Computed values

Formula	Symmetry	Theory	Magnetic moment [μB per atom]
sodium trioxovanadate(V)	Pm	r2SCAN+U	0.0
sodium calcium aluminum arsenide (NaCa4AlAs4)	Cm	HSE06 hybrid DFT	0.0
monoclinic barium bismuthate	C2/m	HSEsol	0.0
potassium gallium telluride (KGaTe2)	I4/mcm	r2SCAN meta-GGA	0.0
zirconium niobium germanide (ZrNb3Ge2)	I4mm	DFT (PBEsol)	0.0
zinc gold aluminum telluride (Zn2AuAlTe4)	I-42m	r2SCAN meta-GGA	0.0
CrVO2(OH)2	P21/c	r2SCAN+rVV10	0.1
barium lanthanum tin oxide (BaLaSn2O6)	R32	r2SCAN+rVV10	0.0
sodium copper oxide (NaCu3O2)	Ibam	r2SCAN+U	0.0
copper(II) oxide	P2_1/c	r2SCAN+U	0.0
chalcopyrite BeCN2	I-42d	r2SCAN meta-GGA	0.0
ScTiTaMoC4	P6_3mc	r2SCAN meta-GGA	0.0